Formula; System; Functional; Remark; Reaction threshold energy from thermochemistry at 0 K [eV]
gas-phase dissociative ionization e⁻ + AsH2(NHMe) → AsH(NHMe)⁺ + H + 2 e⁻; -; CCSD(T)//ωB97X-D3(BJ); not checked against measurements; 9.86
gas-phase dissociative ionization e⁻ + TiF4(NHMe2) → TiF4⁺ + HNMe2 + 2 e⁻; -; B2GP-PLYP-D3(BJ)//ωB97X-D3(BJ); not checked against measurements; 15.41
H⁻ + WO2H⁺ ion-pair channel of gas-phase WO2H2 under electron impact; -; ωB97M-V//ωB97X-D3(BJ); not checked against measurements; 11.76
gas-phase dissociative ionization e⁻ + ZnEt(NMe2) → Zn(NMe2)⁺ + C2H5 + 2 e⁻; -; ωB97M-V//ωB97X-D3(BJ); not checked against measurements; 10.26
gas-phase ion-pair formation e⁻ + ZrEtCl2 → ZrCl2⁻ + C2H5⁺ + e⁻; -; CCSD(T)//ωB97X-D3(BJ); not checked against measurements; 9.54
gas-phase electron-impact dissociative ionization RuCl(CO)3 + e⁻ → CO⁺ + RuCl(CO)2 + 2e⁻; -; PBE0-D3(BJ)//ωB97X-D3(BJ); not checked against measurements; 15.25
dissociative attachment of a free electron to IrOCl (gas phase, products IrCl⁻ and O); -; CCSD(T)//ωB97X-D3(BJ); "not checked against measurements; some of this molecule's thresholds have a large triples correction; spin-contaminated; a ground state's spin is unsure"; 3.51
reaction WO2Cl(g) + e⁻ → WOCl⁺(g) + O(g) + 2e⁻; -; CCSD(T)//ωB97X-D3(BJ); "not checked against measurements; some of this molecule's thresholds have a large triples correction"; 15.64
the gas-phase ion-pair formation e⁻ + SnF4(PH3) → SnF4⁻ + PH3⁺ + e⁻; -; PBE0-D3(BJ)//ωB97X-D3(BJ); not checked against measurements; 7.84
gas-phase dissociative ionization e⁻ + Si(OMe)2(OtBu) → Si(OMe)2 + OtBu⁺ (rearranged) + 2 e⁻; -; PBE0-D3(BJ)//ωB97X-D3(BJ); not checked against measurements; 8.78
dissociative attachment of a free electron to AlHI (gas phase, products AlI⁻ and H); -; PBE0-D3(BJ)//ωB97X-D3(BJ); not checked against measurements; 1.01
gas-phase dissociative electron attachment e⁻ + ZrCl3(StBu) → ZrCl3 + StBu⁻; -; B2GP-PLYP-D3(BJ)//ωB97X-D3(BJ); not checked against measurements; 1.82
gas-phase dissociative ionization e⁻ + Mg(iPr)Cl → MgCl⁺ + iPr + 2 e⁻; -; ωB97M-V//ωB97X-D3(BJ); not checked against measurements; 9.87
reaction IrHCl2(g) + e⁻ → IrCl2⁺(g) + H(g) + 2e⁻; -; B2GP-PLYP-D3(BJ)//ωB97X-D3(BJ); not checked against measurements; 12.57
H⁻ + Ge(SiH3)⁺ ion-pair channel of gas-phase GeH(SiH3) under electron impact; -; PBE0-D3(BJ)//ωB97X-D3(BJ); not checked against measurements; 9.76
gas-phase dissociative electron attachment e⁻ + Mo(O)Et → MoO + C2H5⁻; -; PBE0-D3(BJ)//ωB97X-D3(BJ); not checked against measurements; 3.02
gas-phase electron-impact dissociative ionization AlCl2(OCH2CF3) + e⁻ → OCH2CF3⁺ (rearranged) + AlCl2 + 2e⁻; -; PBE0-D3(BJ)//ωB97X-D3(BJ); not checked against measurements; 12.69
gas-phase DEA channel Si(OH)3 + e⁻ → Si(OH)2 + OH⁻; -; ωB97M-V//ωB97X-D3(BJ); not checked against measurements; 1.51
the gas-phase dissociative electron attachment e⁻ + In(NCO)2 → In(NCO) + NCO⁻; -; PBE0-D3(BJ)//ωB97X-D3(BJ); not checked against measurements; -1.65
H⁻ + SiHF2⁺ ion-pair channel of gas-phase SiH2F2 under electron impact; -; ωB97M-V//ωB97X-D3(BJ); not checked against measurements; 11.60
gas-phase dissociative ionization e⁻ + Zn(OtBu)2 → Zn(OtBu)⁺ + OtBu + 2 e⁻; -; PBE0-D3(BJ)//ωB97X-D3(BJ); not checked against measurements; 11.50
gas-phase dissociative ionization e⁻ + Ru(allyl)Cl(CO) → RuCl(CO)⁺ + allyl + 2 e⁻; -; r2SCAN-D4//ωB97X-D3(BJ); not checked against measurements; 11.84
gas-phase dissociative ionization e⁻ + GaCl2(NMe2) → GaCl2⁺ + NMe2 + 2 e⁻; -; r2SCAN-D4//ωB97X-D3(BJ); not checked against measurements; 11.17
gas-phase dissociative electron attachment e⁻ + GeH2(NCMe) → GeH2⁻ + MeCN; NCMe: acetonitrile; PBE0-D3(BJ)//ωB97X-D3(BJ); not checked against measurements; -0.40
the gas-phase dissociative electron attachment e⁻ + HNC → NH⁻ + C; parent molecule: hydrogen isocyanide; ωB97M-V//ωB97X-D3(BJ); not checked against measurements; 8.82
gas-phase dissociative ionization e⁻ + AcOnBu → CH3CH2CH2CHOC(O)CH3 + H⁺ + 2 e⁻; parent molecule: butyl acetate; PBE0-D3(BJ)//ωB97X-D3(BJ); -; 17.59
the gas-phase dissociative ionization e⁻ + CH2CN → CHCN⁺ + H + 2 e⁻; parent molecule: cyanomethyl radical; CCSD(T)//ωB97X-D3(BJ); not checked against measurements; 15.01
gas-phase dissociative ionization e⁻ + MgCl(OMe) → Mg(OMe)⁺ + Cl + 2 e⁻; -; B2GP-PLYP-D3(BJ)//ωB97X-D3(BJ); not checked against measurements; 12.11
dissociation of an isolated SF5 molecule into SF4 and F⁻ upon capture of a free electron; -; r2SCAN-D4//ωB97X-D3(BJ); not checked against measurements; -1.28
gas-phase dissociative ionization e⁻ + HfCp2(OH) → HfCp(OH) + Cp⁺ + 2 e⁻; -; r2SCAN-D4//ωB97X-D3(BJ); not checked against measurements; 12.57
reaction GeHI2(g) + e⁻ → GeI2⁺(g) + H(g) + 2e⁻; -; B2GP-PLYP-D3(BJ)//ωB97X-D3(BJ); not checked against measurements; 10.29
Ni⁺ + Cl⁻ ion-pair channel in gas-phase electron–NiCl collisions; -; PBE0-D3(BJ)//ωB97X-D3(BJ); "not checked against measurements; the double hybrid and the other functionals disagree"; 8.06